Simulation summary

Q: What does DFT-PBE give for Li2Cu2TiS4 in Cm, #8 (2:2 superlattice)?
A: The mean bond length at the Cu site for 4-fold coordination is 2.368 angstrom and the mean bond length at the Li site for 4-fold coordination is 2.466 angstrom.